Simulation summary

KHgH₃ (Pm3̄m) | vdW-DF3-opt2 | formation energy from the elements: 0.02 eV/atom
LiBSe₂ (I4̄2d), [001] axis strained uniaxially by -1.5% | DD-r2SCANH | onset energy of strong light absorption (abs. coeff. 10/μm): 5.033 eV | reflectance (589 nm): 17.54 % | refractive index at 589 nm: 2.441 | imaginary part of the refractive index at 589 nm: 0.000 | refractive index at 193 nm: 3.136 | imaginary part of the refractive index at 193 nm: 1.634
BiSeCl (P21/m) | r2SCAN+D3(BJ) | calculated smallest valence-to-conduction band gap at the same k-point: 1.913 eV
LaCuF₆ (R3̄m) | BLYP (remark: doubtful) | formation energy from the elements: -2.94 eV/atom
In3AlGaPAs4 (C2), -4.5% biaxial strain in the (100) plane | hybrid DFT (HSE06) | calculated bandgap energy: 1.21 eV
TbFe₄Au (F4̄3m) | PBEsol+DMFT | largest lasting magnetic moment of any d shell in the paramagnetic regime: 1.796 μ_B | maximum instantaneous local moment of a d shell: 2.353 μ_B | mass enhancement factor: 4.278
CsAcSe₂ (P6₃/mmc), at the lattice parameters of CsAcTe₂ | hybrid DFT (HSE06) | avg. NN distance r_NN: 3.441 Å | mean bond length between the Se site and its 3 nearest neighbours: 3.244 Å
Pd₃Co₂In₂ (C2/m), under biaxial strain of +3% in the (100) plane | MVS (remark: doubtful: the average over energy may be far from the value at the Fermi level itself, and can even change the other way) | N(E) within ~0.2 eV of E_F: 0.730 states/eV per atom
C6H22Br4N2Sn (P-1), at 3 GPa | RS-DDH | calculated smallest valence-to-conduction band gap at the same k-point: 6.527 eV
SrCaSn4O10 (P1) | rigid-ion Morse (force field) | atomic volume: 13.4 Å^3/atom
Fe9Al2In (P-3m1) | DFT (PBEsol) | N(E) within ~0.4 eV of E_F: 0.701 states/eV per atom | spin polarisation near the Fermi level: -30.77 % | G_VRH: 58.58 GPa | isotropic Young's modulus in the Voigt–Reuss–Hill (VRH) scheme: 158.6 GPa | elastic stiffness constant C11: 320.3 GPa | elastic stiffness constant C12: 131.4 GPa
Mn₃Fe₃PdNi (Cmcm), under 3 GPa | DFT (PBEsol) | distance from nickel to the furthest atom in its first coordination sphere: 2.426 Å | relative volume change: -1.532 %
C₈H₂₈F₁₀N₄O₂Ti₂ (P2₁/c), under 2.5 GPa | LC-ωPBE (remark: not the ground state) | calculated bandgap energy: 8.87 eV
Ti₃Pd₅ (P4/mmm), [100] axis strained uniaxially by -1.2% | MS2 | calculated bandgap energy: 0.00 eV
In3Al4AsBi6 (R3m) | GAM | atomic volume: 36.9 Å^3/atom
NiAs-type VS, under 7.5 GPa | DFT (LDA) | N(E) within ~0.2 eV of E_F: 0.712 states/eV per atom | avg. Fermi velocity v_F: 3.777 10⁵ m/s
CaCdAs (C2/m), at the lattice parameters of CaZnAs | hybrid DFT (HSE06) | calculated bandgap energy: 1.05 eV
Sr₂MgTe₃ (P3̄m1), P3̄m1-ordered, unlike-pair fraction 17% | hybrid DFT (HSE06) | atomic volume: 33.4 Å^3/atom
L10 NiFe (P4/mmm), [100], [001] shear strain component = +3.38% | hybrid DFT (HSE06) | N(E) within ~0.2 eV of E_F: 0.370 states/eV per atom | spin polarisation near the Fermi level: -49.05 % | largest on-site spin moment: 3.038 μ_B; vs experiment: unstrained Fe0.5Ni0.5 (alloy, Fm-3m): ordered moment = 2.54 μB (single crystal, for Fe, 300 K, disordered, neutron scattering)
AgSbH₆ (P4/mmm), P4/mmm-ordered, unlike-pair fraction 67% | DFT (LDA) (remark: doubtful: it includes the strain energy of another functional's geometry) | energy relative to the ordered Fm3̄m structure: 28.51 meV atom⁻¹
Sr₄ZnCdGe₄O₂S₁₂ (P4̄) | r2SCAN+rVV10 | electron band mass: 0.29 mₑ
BaLa2SnO6 (R-3) | SCAN | electron band mass: 0.52 mₑ
VC (P63/mmc), started as wurtzite | PBEsol+DMFT | largest lasting magnetic moment of any d shell in the paramagnetic regime: 0.125 μ_B | maximum instantaneous local moment of a d shell: 1.720 μ_B | mass enhancement factor: 1.185
C49 ZrSi₂, under 5 GPa | DFT (r2SCAN) | distance from zirconium to the furthest atom in its first coordination sphere: 2.938 Å | relative volume change: -3.610 %